Simulation summary

monoclinic Zn3Yb2Ge3 (space group C2/m), (100) surface, outermost layer YbZn, subsurface Zn by r2SCAN -> surface formation energy 0.98 J m-2
RbCrV2O7 (space group P2/c), (100) surface, ending in half a plane of Rb over O by r2SCAN+U -> surface formation energy 0.29 J m-2
chalcopyrite-type zinc silicon diphosphide, (001) surface, outermost layer half a plane of P, subsurface ZnSi by r2SCAN -> surface formation energy 1.27 J m-2
Ba3Rh(CN)3 (space group P63/m), (11-20) surface, ending in N (out of BaN) over Ba, CN, Ba (out of BaN) and BaCN by r2SCAN -> surface formation energy 0.53 J m-2
NaCl-type dysprosium monophosphide, (100) surface, outermost layer DyP, subsurface DyP by r2SCAN -> surface formation energy 0.84 J m-2
MgWRu2 (space group Fm-3m), (111) surface, ending in half a plane of Mg over Ru by r2SCAN -> surface formation energy 2.97 J m-2
Mg2Cd2Te3Se (space group C2), (101) surface, ending in Mg2Cd2Te3Se over Mg2Cd2Te3Se by r2SCAN+rVV10 -> surface formation energy 0.44 J m-2
hexagonal CuNi (space group P63/mmc), (10-10) surface, outermost layer Ni, subsurface 2 Cu by r2SCAN -> surface formation energy 1.93 J m-2
Na2TeO3 (space group P21/c), (001) surface, ending in O (out of NaO2) over Te (out of TeO), O (out of TeO), NaO (out of NaO2), Na, Na, NaO2, TeO, TeO, NaO2 and Na by r2SCAN -> surface formation energy 0.30 J m-2
Zr4N3 (space group C2/m), (001) surface, ending in Zr over N, Zr and N by r2SCAN -> surface formation energy 2.05 J m-2
Ruddlesden-Popper Fe2Sr3O7, (103) surface, outermost layer O, subsurface half a plane of Sr and FeO by r2SCAN -> surface formation energy 1.40 J m-2
full-Heusler SnMnNi2, (111) surface, outermost layer half a plane of Mn, subsurface Ni by r2SCAN -> surface formation energy 1.67 J m-2